{"formula": "amorphous-phase InGaZnO4", "case": "O atom (bonded to 1 In and 2 Ga; 3.64 Å from the defect) at an O vacancy (charge +2; the missing O was bonded to 1 In, 2 Ga and 1 Zn; nearest metals Ga at 2.3 Å, In at 2.4 Å, Ga at 2.5 Å, Ga at 2.8 Å and Zn at 2.9 Å)", "xc": "r²SCAN", "remark": "not checked against measurements; a learned potential made the glass; without the cell's charged background, about 0.2 eV higher per unit of positive charge; with the core hole its sign may differ", "initial-state O 1s binding-energy shift (relative to its element's mean in the defect-free film) [eV]": 0.22, "initial-state O 1s binding-energy shift (relative to the same atom without the defect) [eV]": 0.05}